DFT results

- In in place of Al close to the boundary between an amorphous Al$_2$O$_3$ film and the underlying bixbyite-structure In$_2$O$_3$(001), 1.4 Å from interface 1 in a-Al$_2$O$_3$, coordinated by 4 O: TASK (remark: one site in one model; shallow levels aren't counted) stable charge across the gap of bixbyite In2O3 0.00 e